DFT results

We ran r2SCAN+U on TlFeF6 (R-3) and found that its largest atomic moment is 4.09 μB, its magnetisation is 0.00 T and its lead of parallel spins over the best other order is -8 meV per magnetic atom. We ran r2SCAN+rVV10 on monoclinic F$_6$GdK$_3$ (No. 11) and found that its density is 4.08 g/cm³, its energy above competing phases is 50 meV/atom and its cohesive energy is 4.79 eV/atom.